- vanadium monosulfide (Cmcm), using the VSe cell parameters: PBEsol mean nearest-neighbour (NN) spacing 2.533 Å, average distance from the S site to its 6 nearest neighbors 2.565 Å
- LiPt8 (I4/mmm), using the Pt8Cu cell parameters: r2SCAN mean nearest-neighbour (NN) spacing 2.705 Å, average distance from the Li site to its 12 nearest neighbors 2.723 Å
- ordered Hg0.75Mg0.25S (Amm2), +2.4% [001]/[010] shear strain: HSE06 mean nearest-neighbour (NN) spacing 2.513 Å, shortest center-to-vertex distance in the Hg coordination polyhedron 2.550 Å, longest Hg–neighbour distance in the first coordination sphere 2.573 Å
- iron trigallide (P42/mnm), +2.25% [100]/[001] shear strain: r2SCAN mean nearest-neighbour (NN) spacing 2.352 Å, shortest center-to-vertex distance in the Ga coordination polyhedron 2.333 Å, longest Ga–neighbour distance in the first coordination sphere 2.495 Å
- ordered BiSbSe0.5Te2.5 (Cm), +1.5% [100]/[010] shear strain: r²SCAN+D3(BJ) mean nearest-neighbour (NN) spacing 3.015 Å, shortest center-to-vertex distance in the Te coordination polyhedron 2.983 Å, longest Te–neighbour distance in the first coordination sphere 3.234 Å
- Br6CaLaNa (P3), using the NaPbLaBr6 cell parameters: PBEsol mean nearest-neighbour (NN) spacing 3.056 Å, average distance from the Ca site to its 9 nearest neighbors 3.131 Å
- As4CaIr4La (P4/mmm), under biaxial strain of +4.5% in the (001) plane, other dimensions fixed: r2SCAN mean nearest-neighbour (NN) spacing 2.684 Å, shortest center-to-vertex distance in the Ca coordination polyhedron 3.393 Å, longest Ca–neighbour distance in the first coordination sphere 3.629 Å
- Cl6CrInSn (P3), +4.5% [1-100]/[11-20] shear strain: r²SCAN+rVV10 mean nearest-neighbour (NN) spacing 2.466 Å, shortest center-to-vertex distance in the Sn coordination polyhedron 2.673 Å, longest Sn–neighbour distance in the first coordination sphere 3.196 Å
- manganese gallium selenide (I-4), moments aligned ↑↑↓↓: PBEsol mean nearest-neighbour (NN) spacing 2.433 Å
- MnNi2PtW2 (P4mm), under biaxial strain of +1.6% in the (100) plane, other dimensions fixed: PBEsol mean nearest-neighbour (NN) spacing 2.635 Å, shortest center-to-vertex distance in the Ni coordination polyhedron 2.617 Å, longest Ni–neighbour distance in the first coordination sphere 2.700 Å
- CSc3Zn (Cmcm), using the Sc3ZnO cell parameters: r2SCAN mean nearest-neighbour (NN) spacing 2.362 Å, average distance from the C site to its 6 nearest neighbors 2.250 Å
- NpSn3 (Pm-3m), under biaxial strain of +4.5% in the (001) plane, other dimensions fixed: PBEsol mean nearest-neighbour (NN) spacing 3.302 Å, shortest center-to-vertex distance in the Np coordination polyhedron 3.302 Å, longest Np–neighbour distance in the first coordination sphere 3.374 Å
- Bi2O7Si2 (C2/m), under biaxial strain of +1% in the (001) plane, other dimensions fixed: HSE06 mean nearest-neighbour (NN) spacing 1.755 Å, shortest center-to-vertex distance in the Si coordination polyhedron 1.628 Å, longest Si–neighbour distance in the first coordination sphere 1.653 Å
- Nb2ReSe8Sn (Cm), +2.25% axial strain along [010] at fixed cross-section: r²SCAN+rVV10 mean nearest-neighbour (NN) spacing 2.584 Å, shortest center-to-vertex distance in the Se coordination polyhedron 2.503 Å, longest Se–neighbour distance in the first coordination sphere 2.747 Å
- CaMnPH (P63mc), on the lattice of CaCdPH: PBEsol mean nearest-neighbour (NN) spacing 2.141 Å, average first-shell bond length around the Mn site 1.784 Å
- delafossite AgInO2 (R-3m), +3.6% shear strain between [11-20] and [0001]: r2SCAN mean nearest-neighbour (NN) spacing 2.108 Å, shortest center-to-vertex distance in the Ag coordination polyhedron 2.083 Å, longest Ag–neighbour distance in the first coordination sphere 2.083 Å
- As3Ga6InSb4 (R3m), using the InGa6P3Sb4 cell parameters: r2SCAN mean nearest-neighbour (NN) spacing 2.527 Å, average distance from the As site to its 4 nearest neighbors 2.503 Å
- NbNiPt2 (I4/mmm), using the HfPt2Ni cell parameters: PBEsol mean nearest-neighbour (NN) spacing 2.756 Å, average distance from the Nb site to its 12 nearest neighbors 2.762 Å
- NaZr2Cl6 (P-31m), on the lattice of NaTi2Cl6: r2SCAN mean nearest-neighbour (NN) spacing 2.581 Å, average distance from the Zr site to its 6 nearest neighbors 2.571 Å
- GaNb6Sn (Pm-3), using the Nb6GaGe cell parameters: r2SCAN mean nearest-neighbour (NN) spacing 2.593 Å, average distance from the Sn site to its 12 nearest neighbors 2.898 Å
- rubidium fluosilicate (Fm-3m), using the Cs2SiF6 cell parameters: PBEsol mean nearest-neighbour (NN) spacing 2.036 Å, average distance from the Rb site to its 12 nearest neighbors 3.159 Å
- Mn2RuSn (F-43m), AFM ↑↓↑↓: PBEsol mean nearest-neighbour (NN) spacing 2.670 Å
- F6FeGaIn (C2): HSE06 (remark: doubtful: two programs disagree under PBEsol) mean nearest-neighbour (NN) spacing 2.024 Å, cell length c 5.999 Å
- RuSeTeTi6 (P-6), using the Zr6RuTeSe cell parameters: r2SCAN mean nearest-neighbour (NN) spacing 2.742 Å, average first-shell bond length around the Ti site 3.138 Å